Computed values

BiSc3(BO3)4 in R32
functional: DFT-r2SCAN
elastic constant (C11): 306 GPa
elastic constant (C12): 153 GPa
elastic constant (C13): 106 GPa
elastic constant (C33): 185 GPa
elastic constant (C44): 48.2 GPa
elastic constant (C14): 27.9 GPa

Y6PtP2S3 in C2/m
functional: DFT-r2SCAN
elastic constant (C46): -9.1 GPa

Sc5MgIr6 in Immm, no. 71
functional: DFT-r2SCAN
elastic constant (C44): 92.6 GPa
elastic constant (C55): 78.4 GPa
elastic constant (C66): 92.6 GPa

Y6AgAl5 in Cmmm, no. 65
functional: DFT-r2SCAN
elastic constant (C11): 134 GPa
elastic constant (C12): 9.1 GPa
elastic constant (C13): 58.0 GPa
elastic constant (C22): 135 GPa
elastic constant (C23): 56.0 GPa
elastic constant (C33): 90.5 GPa

TiPd3In2 in P4/mmm, no. 123
functional: DFT-r2SCAN
elastic constant (C11): 179 GPa
elastic constant (C12): 140 GPa
elastic constant (C13): 113 GPa
elastic constant (C33): 189 GPa
elastic constant (C44): 56.4 GPa
elastic constant (C66): 76.2 GPa

MnRuGe in P-62m
functional: DFT-r2SCAN
elastic constant (C11): 293 GPa
elastic constant (C12): 140 GPa
elastic constant (C13): 129 GPa
elastic constant (C33): 198 GPa
elastic constant (C44): 103 GPa

Rh2InSn2 in Pmmn, no. 59
functional: DFT-r2SCAN
elastic constant (C11): 184 GPa
elastic constant (C12): 94.9 GPa
elastic constant (C13): 103 GPa
elastic constant (C22): 182 GPa
elastic constant (C23): 96.7 GPa
elastic constant (C33): 179 GPa

Y3Ni8Ir in R-3m, no. 166
functional: DFT-r2SCAN
elastic constant (C11): 238 GPa
elastic constant (C12): 122 GPa
elastic constant (C13): 103 GPa
elastic constant (C33): 252 GPa
elastic constant (C44): 60.8 GPa
elastic constant (C14): 12.9 GPa